First-principles data

formula, functional, remark, E_diss at 0 K [eV]
dissociation of gaseous Ge(NCO)₄⁻ into Ge(NCO)₃ and NCO⁻, ωB97M-V//ωB97X-D3(BJ), not checked against measurements, 2.26